Computed values

At the LDA level, Ge2Si3C3Sn2 (space group R3m, #160) ((0001) plane strained biaxially by +1%) (remark: doubtful: the k-mesh, or the interpolation on it, may be too coarse) shows an average DOS within approximately ±0.2 eV of the Fermi level of 0.077 states/eV per atom. According to r²SCAN, PdSi (space group Pmmn, #59) has an average DOS within approximately ±0.2 eV of the Fermi level of 0.227 states/eV per atom, a Fermi-surface average of vF of 7.703 10⁵ m/s, a G_Hill of 59.31 GPa, an E_Hill of 158.9 GPa, a Poisson's ratio (Voigt–Reuss–Hill average) of 0.340 and a longitudinal wave velocity of the polycrystalline aggregate of 5.576 km s⁻¹. According to PBEsol, TiNiGeSi (space group Pm) (+3% uniaxial strain along [100], other dimensions held) has an average DOS within approximately ±0.2 eV of the Fermi level of 0.598 states/eV per atom, an energy difference ΔE with respect to the unstrained lattice of 8.590 meV atom⁻¹ and a uniaxial stress (+ tensile, − compressive) of 7.062 GPa. At the r2SCAN+D3(BJ) level, GeHg2SnO5 (space group P3m1, #156) shows an average DOS within approximately ±0.2 eV of the Fermi level of 0.158 states/eV per atom. At the WC level, TiNb2TaC4 (space group P2/m, #10) ([100] axis strained uniaxially by +4.5%) shows an average DOS within approximately ±0.2 eV of the Fermi level of 0.356 states/eV per atom. At the r²SCAN level, Ta3SiC4 (space group P-43m, #215) ([001] axis strained uniaxially by +1%) shows an average DOS within approximately ±0.2 eV of the Fermi level of 0.496 states/eV per atom, an energy difference ΔE with respect to the unstrained lattice of 0.717 meV atom⁻¹ and a uniaxial stress (+ tensile, − compressive) of 1.792 GPa. At the rSCAN level, MgRuP2 (space group R3m, #160) (at the lattice parameters of CdRuP2) (remark: doubtful: the average over energy may be far from the value at the Fermi level itself, and can even change the other way) shows an average DOS within approximately ±0.2 eV of the Fermi level of 0.826 states/eV per atom. According to LDA, ScZrH4 (space group R-3m, #166) has an average DOS within approximately ±0.2 eV of the Fermi level of 0.259 states/eV per atom.